crystal; space group; system; functional; remark; result
β-trisilicon tetranitride; P6₃/m, no. 176; substitutional gold on the silicon site, charge -3, atom: N with 2 Si at 1.67 to 1.71 Å and 1 Au at 2.05 Å, 2.1 Å from the defect; HSE06 ΔSCF on r²SCAN geometries; such values missed their lab check; "N 1s XPS chemical shift vs. the equivalent site in the defect-free crystal -2.74 eV; N 1s BE shift referenced to the mean over N sites in the pristine host -2.64 eV"
aminated (001)-oriented monoclinic HfO₂ with surface densities of 3.8 nm⁻² for bridging NH₂ and 3.8 nm⁻² for bridging OH; -; "N atom (in C8H25N4Sn; bonded to 2 C and Sn, and to Hf of the surface) of reacted Sn(NMe2)4 (turned into C8H25N4Sn (with H from the slab, on Hf and N)), surface coverage 0.95 nm⁻²"; HSE06 ΔSCF on r²SCAN+rVV10 geometries; "not checked against measurements; the surface is metastable, as it has a lower form; other products may be lower"; ΔBE(N 1s) relative to N bound to 2 C and Sn in TDMASn vapor -0.97 eV
wurtzite aluminium nitride; P6₃mc, no. 186; defect pair of substitutional boron on the aluminum site and substitutional germanium on the aluminum site, charge +1, atom: N with 1 B at 1.78 Å, 1 Ge at 1.91 Å and 2 Al at 1.96 Å, 1.8 Å from the defect; PBEsol ΔSCF on r²SCAN geometries; such values missed their lab check; N 1s binding energy shift with respect to the pristine bulk 1.30 eV